{"formula": "O3 on amorphous SiO2 bearing 2.1 nm⁻² –OSi(CH3)3 and 2.1 nm⁻² OH", "case": "coverage 0.69 per nm², reacted: CH3O3 (with CH3 from the surface, on Si)", "xc": "r2SCAN+rVV10", "remark": "not checked against measurements; one small patch, and a learned potential made the glass; the surface is metastable, as it has a lower form; other products may be lower", "reactive adsorption energy relative to the gas-phase molecule (negative = exothermic) [eV]": -3.06}
{"formula": "C2H4 on a Si(100)-(2×1) slab whose dimer atoms each carry one H", "case": "coverage 0.85 per nm², reacted: C2H5 (with H from the surface, on Si)", "xc": "ωB97M-V//r2SCAN+rVV10", "remark": "not checked against measurements; other products may be lower", "reactive adsorption energy relative to the gas-phase molecule (negative = exothermic) [eV]": -1.64}
{"formula": "F2 adsorbed on amorphous Al2O3 with 7.2 OH per nm²", "case": "coverage 0.90 per nm², reacted: split into 2 × F (on Al), 1 F-F bond opened", "xc": "rev-vdW-DF2//r2SCAN+rVV10", "remark": "not checked against measurements; one small patch, and a learned potential made the glass; the surface is metastable, as it has a lower form; other products may be lower", "reactive adsorption energy relative to the gas-phase molecule (negative = exothermic) [eV]": -3.91}
{"formula": "Hf(NMe2)4 adsorbed on fluorinated rutile TiO2(110), with 5.2 terminal F and 5.2 bridging F per nm²", "case": "coverage 0.87 per nm², reacted: its Hf on 2 F, rearranged, and in the adsorbate 1 Hf-N and 1 C-H bonds opened and 1 N-H and 1 C-N bonds formed", "xc": "rev-vdW-DF2//r2SCAN+rVV10", "remark": "not checked against measurements; electrons probably enter the slab's conduction band, so it's sensitive to the cell and method; depends on the slab's thickness; the surface is metastable, as it has a lower form; other products may be lower", "reactive adsorption energy relative to the gas-phase molecule (negative = exothermic) [eV]": -4.24}
{"formula": "tBuCOOH adsorbed on Si0.5Ge0.5(100)-(2×1), with one H on each dimer atom", "case": "coverage 0.82 per nm², reacted: C5H11O2 (with H from the surface, on Si)", "xc": "ωB97M-V//r2SCAN+rVV10", "remark": "not checked against measurements; one random arrangement of the alloy; other products may be lower", "reactive adsorption energy relative to the gas-phase molecule (negative = exothermic) [eV]": -1.34}
{"formula": "H2O2 adsorbed on a bare TiSi2 (C54) (001) slab", "case": "coverage 0.64 per nm², reacted: split into OH (on Ti) and OH (on Si and Ti), 1 O-O bond opened", "xc": "rev-vdW-DF2", "remark": "not checked against measurements; the thin slab distorts; the surface is metastable, as it has a lower form; other products may be lower", "reactive adsorption energy relative to the gas-phase molecule (negative = exothermic) [eV]": -6.27}
{"formula": "atomic N adsorbed on aminated monoclinic HfO2(001), with 3.8 bridging NH2 and 3.8 bridging OH per nm²", "case": "coverage 0.95 per nm², reacted: N2H2 (with NH2 from the surface, on Hf)", "xc": "ωB97M-V//r2SCAN+rVV10", "remark": "not checked against measurements; the surface is metastable, as it has a lower form; other products may be lower", "reactive adsorption energy relative to the gas-phase molecule (negative = exothermic) [eV]": -2.67}
{"formula": "H2S adsorbed on bare bixbyite Y2O3(111)", "case": "coverage 0.52 per nm², reacted: split into SH (on Y) and H (on O), 1 S-H bond opened", "xc": "HSE06-D3//r2SCAN+rVV10", "remark": "not checked against measurements; other products may be lower", "reactive adsorption energy relative to the gas-phase molecule (negative = exothermic) [eV]": -2.84}